Calculated properties

Q: What does r²SCAN give for an O atom (bonded to 2 In, 1 Ga and 1 Zn; 3.47 Å from the defect) at an O vacancy (charge +2; the missing O was bonded to 3 In and 1 Zn; nearest metals In at 2.2 Å, In at 2.4 Å, Zn at 2.7 Å, In at 2.7 Å and Zn at 2.9 Å) in amorphous 3:1:1 indium-gallium-zinc oxide (remark: such values missed their lab check; a learned potential made the glass; the sign means little, as η is near 1)?
A: The ¹⁷O quadrupolar coupling constant C_Q is -2.01 MHz and the asymmetry ηQ of the quadrupole coupling tensor is 1.

Task: estimate the LAK on r2SCAN geometries result for an O atom (bonded to 1 In, 1 Ga and 2 Zn; 2.88 Å from the defect) at interstitial H (charge -1; as a hydroxyl; nearest metals Zn at 2.3 Å, In at 2.5 Å, Ga at 2.8 Å, In at 3.0 Å and Zn at 3.2 Å) in amorphous 5:1:6 indium-gallium-zinc oxide (remark: such values missed their lab check; a learned potential made the glass; it may ionize in a larger cell; metals trap two of the electrons, and in HSE06 such forms are almost never as stable as charge +1; includes a lasting rearrangement of the glass).
Answer: ¹⁷O quadrupolar coupling constant C_Q -1.97 MHz

Task: estimate the HSE06 on r2SCAN geometries result for an O atom (bonded to 4 In; 3.07 Å from the defect) at an O vacancy with one H 4.0 Å away (charge -1; as H on metal; the missing O was bonded to 4 In; the metals nearest to the vacant site are In at 1.7 Å, In at 1.9 Å, In at 2.0 Å, Zn at 3.7 Å and Ga at 3.8 Å) in amorphous In-Ga-Zn oxide (In:Ga:Zn = 4:1:1) (remark: such values missed their lab check; a learned potential made the glass; metals trap two of the electrons, and in HSE06 such forms are almost never as stable as charge +1).
Answer: ¹⁷O quadrupolar coupling constant C_Q 2.54 MHz

Q: What does r²SCAN give for an O atom (bonded to 1 In and 2 Ga; 3.80 Å from the defect) at an O vacancy with one H 3.6 Å away (charge -1; as H on metal; the missing O was bonded to 1 In and 2 Ga; the metals nearest to the vacant site are In at 1.5 Å, Ga at 1.7 Å, In at 2.5 Å, Ga at 3.0 Å and Ga at 3.3 Å) in non-crystalline In-Ga oxide of metal composition In:Ga = 1:2 (remark: such values missed their lab check; a learned potential made the glass; metals trap two of the electrons, and in HSE06 such forms are almost never as stable as charge +1)?
A: The ¹⁷O quadrupolar coupling constant C_Q is 4.68 MHz and the asymmetry ηQ of the quadrupole coupling tensor is 0.37.

Q: What does r2SCAN with semicore states give for an O atom (bonded to 2 In and 2 Ga at 1.98 to 2.33 Å) in amorphous In-Ga-Zn oxide (In:Ga:Zn = 2:1:2) (defect-free, quenched sample 6) (remark: such values missed their lab check; a learned potential made the glass)?
A: The ¹⁷O quadrupolar coupling constant C_Q is 1.81 MHz.

Q: What does HSE06 on r2SCAN geometries give for an O atom (bonded to 5 Zn; to 4 Zn without the defect; 3.26 Å from the defect) at an O vacancy (charge 0; the missing O was bonded to 1 Ga and 3 Zn; nearest metals Zn at 1.5 Å, Zn at 1.6 Å, Zn at 1.6 Å, Ga at 2.6 Å and Zn at 3.2 Å) in non-crystalline Ga-Zn oxide of metal composition Ga:Zn = 1:5 (remark: such values missed their lab check; a learned potential made the glass)?
A: The ¹⁷O quadrupolar coupling constant C_Q is 1.70 MHz.

Task: estimate the HSE06 on r2SCAN geometries result for an O atom (bonded to 1 In and 2 Ga; 3.37 Å from the defect) at an O vacancy (charge +2; the missing O was bonded to 3 Ga; nearest metals Ga at 1.6 Å, Ga at 2.3 Å, Ga at 3.0 Å, Ga at 3.2 Å and Ga at 3.3 Å) in amorphous 1:4:1 indium-gallium-zinc oxide (remark: such values missed their lab check; a learned potential made the glass; includes a lasting rearrangement of the glass).
Answer: ¹⁷O quadrupolar coupling constant C_Q 4.11 MHz

Q: What does LAK on r2SCAN geometries give for an O atom (bonded to 3 In and 1 Ga; to 2 In and 1 Ga without the defect; 3.63 Å from the defect) at an O vacancy with one H 3.6 Å away (charge -1; as H on metal; the missing O was bonded to 2 In and 1 Ga; the metals nearest to the vacant site are Zn at 1.5 Å, In at 1.9 Å, Zn at 2.1 Å, Zn at 2.6 Å and Ga at 3.0 Å) in a-InGaZnO4 (cooling rate 270 K/ps) (remark: such values missed their lab check; a learned potential made the glass; metals trap two of the electrons, and in HSE06 such forms are almost never as stable as charge +1; includes a lasting rearrangement of the glass)?
A: The ¹⁷O quadrupolar coupling constant C_Q is 4.03 MHz.

Q: What does LAK on r2SCAN geometries give for an O atom (bonded to 3 In and 1 Zn at 1.99 to 2.37 Å) (the higher in coupling of 2 such) in amorphous In-Zn oxide (In:Zn = 5:1) (defect-free, quenched sample 6) (remark: such values missed their lab check; a learned potential made the glass; the sign means little, as η is near 1)?
A: The ¹⁷O quadrupolar coupling constant C_Q is 3.07 MHz.

Task: estimate the r²SCAN result for an O atom (bonded to 2 In and 2 Zn; 1.93 Å from the defect) at interstitial H (charge +1; as a hydroxyl; nearest metals Zn at 2.3 Å, Zn at 2.5 Å, In at 2.7 Å, In at 2.7 Å and In at 2.7 Å) in non-crystalline In-Zn oxide of metal composition In:Zn = 1:2 (remark: such values missed their lab check; a learned potential made the glass).
Answer: ¹⁷O quadrupolar coupling constant C_Q 2.08 MHz and asymmetry ηQ of the quadrupole coupling tensor 0.36

Q: What does LAK on r2SCAN geometries give for an O atom (neighbours Zn at 1.94 Å (which has 3 O), Zn at 2.00 Å (4 O), In at 2.21 Å (6 O), In at 2.25 Å (6 O); 2.89 Å from the defect) at an O vacancy holding two H (charge 0; as two H on metals; the missing O was bonded to 3 In; nearest metals In at 1.9 Å, In at 2.3 Å, In at 2.4 Å, Zn at 3.2 Å and Zn at 3.3 Å) in non-crystalline In-Zn oxide of metal composition In:Zn = 1:1 (remark: such values missed their lab check; a learned potential made the glass; includes a lasting rearrangement of the glass)?
A: The ¹⁷O quadrupolar coupling constant C_Q is 1.35 MHz and the asymmetry ηQ of the quadrupole coupling tensor is 0.70.

Task: estimate the LAK on r2SCAN geometries result for an O atom (bonded to 2 In, 1 Ga and 1 Zn; 2.53 Å from the defect) at an O vacancy (charge +2; the missing O was bonded to 1 In, 1 Ga and 1 Zn; nearest metals Ga at 2.2 Å, In at 2.5 Å, Zn at 2.6 Å, In at 3.1 Å and Ga at 3.5 Å) in amorphous 3:2:1 indium-gallium-zinc oxide (remark: such values missed their lab check; a learned potential made the glass).
Answer: ¹⁷O quadrupolar coupling constant C_Q -2.09 MHz

Task: estimate the r²SCAN result for an O atom (bonded to 5 In; 3.00 Å from the defect) at an O vacancy (charge +2; the missing O was bonded to 4 In; nearest metals In at 2.1 Å, In at 2.2 Å, In at 2.2 Å, In at 2.2 Å and Ga at 3.4 Å) in non-crystalline In-Ga oxide of metal composition In:Ga = 1:1 (remark: such values missed their lab check; a learned potential made the glass).
Answer: ¹⁷O quadrupolar coupling constant C_Q 1.31 MHz and asymmetry ηQ of the quadrupole coupling tensor 0.32

Q: What does HSE06 on r2SCAN geometries give for an O atom (bonded to 2 Ga and 1 Zn; 3.43 Å from the defect) at interstitial H (charge +1; as a hydroxyl; nearest metals Ga at 2.3 Å, Ga at 2.8 Å, Ga at 2.9 Å, Zn at 2.9 Å and Ga at 3.1 Å) in non-crystalline Ga-Zn oxide of metal composition Ga:Zn = 5:1 (remark: such values missed their lab check; a learned potential made the glass)?
A: The ¹⁷O quadrupolar coupling constant C_Q is 5.04 MHz.

Q: What does HSE06 on r2SCAN geometries give for an O atom (bonded to 1 In, 1 Ga and 1 Zn; to 1 Ga and 2 Zn without the defect; 2.56 Å from the defect) at an O vacancy holding two H (charge 0; as two H on metals; the missing O was bonded to 2 In, 1 Ga and 1 Zn; nearest metals In at 2.0 Å, In at 2.2 Å, Ga at 2.3 Å, Zn at 2.8 Å and Ga at 3.3 Å) in amorphous 3:1:2 indium-gallium-zinc oxide (remark: such values missed their lab check; a learned potential made the glass; includes a lasting rearrangement of the glass)?
A: The ¹⁷O quadrupolar coupling constant C_Q is 4.67 MHz.

Q: What does LAK on r2SCAN geometries give for an O atom (bonded to 4 Zn at 1.93 to 2.10 Å) in amorphous 1:1:4 indium-gallium-zinc oxide (pristine, quenched model 5) (remark: such values missed their lab check; a learned potential made the glass)?
A: The ¹⁷O quadrupolar coupling constant C_Q is 2.42 MHz.